Q: What does r2SCAN + Landauer transport give for O segregants at the asymmetric 52.2° Σ75 (3 -4 0)/(2 -11 10) grain boundary in fcc Ir (lowest arrangement found, 5.41 solute atoms per nm²) (remark: this method missed its lab check on pure metals' clean boundaries; the solute changed the boundary's structure; a lower structure may exist)?
A: The segregation-induced change in GB specific resistance is 0.129 fΩ m², the resistance-area product is 0.716 fΩ m², the mean probability of electron backscattering into the (3 -4 0) grain for incidence from that grain is 59.5 %, the mean probability of electron backscattering into the (2 -11 10) grain for incidence from that grain is 58.9 % and the Landauer–Büttiker conductance per unit area is 0.8267 ×10¹⁵ S/m².

Q: What does LAK + Landauer transport give for the symmetric (221)[1-10] tilt GB (Σ = 9) in CsCl-type RuAl decorated with B interstitials (areal solute density 1.25 atoms/nm²) (remark: the same calculation in r2SCAN missed its lab check on pure metals' clean boundaries; may not be converged)?
A: The segregation-induced change in GB specific resistance is 0.168 fΩ m², the resistance-area product is 1.07 fΩ m², the average electron reflection coefficient is 59.5 % and the Landauer–Büttiker conductance per unit area is 0.5571 ×10¹⁵ S/m².

Task: estimate the r2SCAN + Landauer transport result for substitutional S (on Si) at the (113) twin interface in Strukturbericht C54 TiSi2 (2.79 solute atoms per nm², with a the shortest axis and c the longest) (remark: this method missed its lab check on pure metals' clean boundaries; the solute changed the boundary's structure; may not be converged).
Answer: segregation-induced change in GB specific resistance 0.47 fΩ m², resistance-area product 2.14 fΩ m², average electron reflection coefficient 56.2 % and Landauer–Büttiker conductance per unit area 0.2626 ×10¹⁵ S/m²

Task: estimate the r2SCAN + Landauer transport result for manganese replacing molybdenum at a (112)[1-10] symmetrical tilt boundary in C11b MoSi2 (areal solute density 4.89 atoms/nm²) (remark: this method missed its lab check on pure metals' clean boundaries; the functionals differ widely on the added resistance; what a magnetic solute adds depends strongly on the functional; the functionals differ on the solute's moment; may not be converged; sensitive to the cell, as the crystal has few channels).
Answer: segregation-induced change in GB specific resistance 4.7 fΩ m², resistance-area product 19.6 fΩ m², average electron reflection coefficient 71.8 % and Landauer–Büttiker conductance per unit area 0.03672 ×10¹⁵ S/m²

Q: What does r2SCAN + Landauer transport give for Cl at the (11-22)[1-100] symmetric tilt grain boundary in hcp Ru (substituting for Ru, 4.23 solute atoms per nm²) (remark: this method missed its lab check on pure metals' clean boundaries; may not be converged)?
A: The segregation-induced change in GB specific resistance is 0.271 fΩ m², the resistance-area product is 0.663 fΩ m², the average electron reflection coefficient is 52.6 % and the Landauer–Büttiker conductance per unit area is 0.7942 ×10¹⁵ S/m².

Task: estimate the PBEsol + Landauer transport result for interstitial N at the Σ5(310)[001] STGB in CsCl-type NiAl (areal solute density 3.86 atoms/nm²) (remark: the same calculation in r2SCAN missed its lab check on pure metals' clean boundaries; the solute changed the boundary's structure).
Answer: segregation-induced change in GB specific resistance 0.331 fΩ m², resistance-area product 0.887 fΩ m², average electron reflection coefficient 47.2 % and Landauer–Büttiker conductance per unit area 0.5317 ×10¹⁵ S/m²

Task: estimate the LAK + Landauer transport result for S at the Σ5 (310)[001] symmetric tilt boundary in body-centred cubic Mo (interstitial solute, areal density 6.37 nm⁻²) (remark: the same calculation in r2SCAN missed its lab check on pure metals' clean boundaries; the solute changed the boundary's structure; may not be converged).
Answer: segregation-induced change in GB specific resistance 0.804 fΩ m², resistance-area product 1.51 fΩ m², average electron reflection coefficient 64.1 % and Landauer–Büttiker conductance per unit area 0.4253 ×10¹⁵ S/m²

Q: What does PBEsol + Landauer transport give for O at the asymmetric 35.4° grain boundary (1 -4 1)/(-11 -4 5) (Σ27) in fcc Cu (lowest arrangement found, 9.83 solute atoms per nm²) (remark: the same calculation in r2SCAN missed its lab check on pure metals' clean boundaries; the solute changed the boundary's structure; a lower structure may exist)?
A: The segregation-induced change in GB specific resistance is 1.65 fΩ m², the resistance-area product is 1.82 fΩ m², the average electron reflection coefficient is 67.3 % and the Landauer–Büttiker conductance per unit area is 0.3702 ×10¹⁵ S/m².

Q: What does LAK + Landauer transport give for interstitial C at the asymmetric 61.9° grain boundary (1 -5 5)/(-7 -1 1) (Σ17) in fluorite CoSi2 (site ranked 2 of 107 from the most stable by a learned potential, 0.99 solute atoms per nm²) (remark: the same calculation in r2SCAN missed its lab check on pure metals' clean boundaries; may depend on the cell's size; may not be converged)?
A: The segregation-induced change in GB specific resistance is -0.27 fΩ m², the resistance-area product is 2.82 fΩ m², the mean probability of electron backscattering into the (1 -5 5) grain for incidence from that grain is 69.2 %, the mean probability of electron backscattering into the (-7 -1 1) grain for incidence from that grain is 68.8 % and the Landauer–Büttiker conductance per unit area is 0.2448 ×10¹⁵ S/m².

Task: estimate the r2SCAN + Landauer transport result for C at the Σ9 (114)[1-10] symmetric tilt grain boundary in bcc W (interstitial solute, areal density 2.35 nm⁻²) (remark: this method missed its lab check on pure metals' clean boundaries; the functionals differ widely on the added resistance; may not be converged).
Answer: segregation-induced change in GB specific resistance 0.1 fΩ m², resistance-area product 1.43 fΩ m², average electron reflection coefficient 55.3 % and Landauer–Büttiker conductance per unit area 0.3883 ×10¹⁵ S/m²

Task: estimate the r2SCAN + Landauer transport result for the F-doped Σ3 (111)[1-10] coherent twin grain boundary of fcc Rh (substitutional (Rh replaced), solute loading 3.2 atoms per nm²) (remark: this method missed its lab check on pure metals' clean boundaries; may not be converged).
Answer: segregation-induced change in GB specific resistance 0.228 fΩ m², resistance-area product 0.301 fΩ m², average electron reflection coefficient 40.0 % and Landauer–Büttiker conductance per unit area 1.327 ×10¹⁵ S/m²

Q: What does PBEsol + Landauer transport give for interstitial B at the L1_2 Al3Sc Σ5 (210)[001] symmetric tilt grain boundary (areal solute density 2.68 atoms/nm²) (remark: the same calculation in r2SCAN missed its lab check on pure metals' clean boundaries; the solute changed the boundary's structure; may not be converged)?
A: The segregation-induced change in GB specific resistance is 0.44 fΩ m², the resistance-area product is 1.92 fΩ m², the average electron reflection coefficient is 52.6 % and the Landauer–Büttiker conductance per unit area is 0.2742 ×10¹⁵ S/m².

Task: estimate the PBEsol + Landauer transport result for a twinned bicrystal of MnP-type NiSi with carbon in the interstices of its (101) twin boundary (areal solute density 0.99 atoms/nm²) (remark: the same calculation in r2SCAN missed its lab check on pure metals' clean boundaries; a lower structure may exist; may not be converged).
Answer: segregation-induced change in GB specific resistance -0.34 fΩ m², resistance-area product 1.27 fΩ m², average electron reflection coefficient 44.5 % and Landauer–Büttiker conductance per unit area 0.3507 ×10¹⁵ S/m²